Simulation summary

La3Au2Ag3 (space group P-62m), (10-10) surface, 19.3 Å film by PBEsol (remark: doubtful) => density of states within about 0.2 eV of the Fermi level 0.751 states/eV per atom
Fe₆GaGe (space group No. 123) by PBEsol => volume 11.3 Å³/atom